Computed values

[GGA-PBEsol] ScAl2 in Cmmm, neutral aluminum vacancy defect, 72-atom cell: D(E) averaged from about 0.4 eV below to about 0.4 eV above EF = 0.431 states/eV per atom
[r²SCAN] Rb3K2AgSb2 in R-3m: unit cell dimension a = 6.104 Å, c-axis length = 29.30 Å, ρ_calc = 3.615 g/cm³, nearest-neighbor distance averaged over all atoms = 3.296 Å, min. internuclear distance = 2.680 Å
[OFR2] Hf3Zr2Se6Te4 in P3m1, neutral selenium antisite on the tellurium site (site 1 of 4), 45-atom cell, from the pure elements (remark: doubtful: it includes the strain energy of another functional's geometry): formation energy E_f = -0.82 eV
[GGA-PBEsol] CoAgCu5 in P1, substitutional iron on the copper site (next to 1 Ag, 1 Co and 10 Cu), 1 in 20 (remark: doubtful): D(E) averaged from about 0.4 eV below to about 0.4 eV above EF = 0.702 states/eV per atom, maximum local spin moment = 2.684 μB
[BEEF-vdW] CuCd2GaS4 in Cm, Sn substituting for Ga, 1 in 4 (remark: doubtful: it includes the strain energy of another functional's geometry): substitutional energy = 1.02 eV
[mBEEF] Y3GeC in Cmcm, (100) surface, 7.4 Å film: D(E) averaged from about 0.4 eV below to about 0.4 eV above EF = 0.492 states/eV per atom
[optB86b-vdW] Ti5Sn3 in P63/mcm: D(E) averaged from about 0.4 eV below to about 0.4 eV above EF = 0.965 states/eV per atom
[MACE-MPA-0 (machine-learned potential)] Cu2Ni3Ge2 in R-3m: lowest optical-branch frequency at the BZ center (negative for an imaginary mode) = 80.31 cm⁻¹
[PET-OMat-S (machine-learned potential)] Zn3CdSTe3 in R3m: polycrystalline shear wave velocity = 1.949 km s⁻¹, Debye temperature ΘD from the average sound velocity = 212.0 K
[r²SCAN] Rh5CuAl6 in Immm: V/N = 13.2 Å3/atom
[optPBE-vdW] Ag2Zn4AlGaSe8 in Amm2: enthalpy of formation = -0.62 eV atom⁻¹
[r²SCAN] MgZn3C4N8 in R-3m: V/N = 10.7 Å3/atom
[SOGGA] Zr5InPb3 in P63/mcm: D(E) averaged from about 0.4 eV below to about 0.4 eV above EF = 0.674 states/eV per atom
[PBEsol+DMFT] Pd6Ge2S in P-62m: maximum long-time d-shell magnetic moment in the paramagnetic phase = 0.019 μB, largest instantaneous d-electron local moment = 0.750 μB
[DFT-LDA] MoO2, slab model of the (111) surface, about 8 Å thick, with Se for the outermost O: calculated band gap = 0.00 eV
[GGA-PBEsol] NbMo2 in I4/mmm, (1 1 0) slab, 11.2 Å film: E_surf = 2.96 J/m²
[r2SCAN+rVV10+SOC] Ba4CuZn in P4/mmm, (1 0 1) slab, 11.5 Å film (remark: doubtful: it includes the strain energy of another functional's geometry): E_surf = 0.52 J/m²
[DFT-LDA] ScGa2F9 in P-3m1 (remark: doubtful: it includes the strain energy of another functional's geometry): E_mix (ref. ScF3 and GaF3, both Pm-3m) = -12.37 meV atom⁻¹
[GW (G0W0 from r2SCAN)] YScCSe in R3m, neutral scandium antisite on the yttrium site, 64-atom cell: calculated largest gap near EF = 0.684 eV, calculated electronic gap between occupied and empty levels = 0.684 eV
[HSE] CuGa5O8 in F-43m: maximum local spin moment = 0.000 μB
[GGA-PBEsol] Ca3VN3 in Cmcm, substitutional lead on the vanadium site, 1 in 4: substitutional energy = 4.40 eV
[HSE] Ca3PClI2 in P4/mmm: Voigt–Reuss–Hill shear modulus = 22.81 GPa, E_Hill = 56.29 GPa, elastic stiffness constant C11 = 84.49 GPa, elastic stiffness constant C12 = 15.71 GPa, elastic stiffness constant C13 = 10.90 GPa, elastic stiffness constant C33 = 74.42 GPa
[HSE] PtNi2Ga in I-4m2, (100) surface, 5.6 Å film: calculated band gap = 0.00 eV
[optPBE-vdW] CuZn3Ga in Cmcm, (0 1 0) slab, 11.5 Å film: workfunction = 4.31 eV